Computed values

* Si(100)-(2×1) with H-saturated dimers (1 H on each dimer Si), recoil ejection of Si from the surface, kick along the outward normal to the Si atom, which has 4 Si-Si bonds to the surface and lies 2.61 Å below the highest atom, 1.18 nm² cell at 0 K, one trajectory after a recoil of 12.36 eV: r²SCAN molecular dynamics normal component of the Si kinetic energy after 5.97 fs 10.77 eV, normal component of the Si kinetic energy after 12.64 fs 7.94 eV, normal component of the Si kinetic energy after 18.95 fs 6.39 eV, normal component of the Si kinetic energy after 27.7 fs 5.27 eV, normal component of the Si kinetic energy after 36.4 fs 4.55 eV, normal component of the Si kinetic energy after 46.03 fs 3.72 eV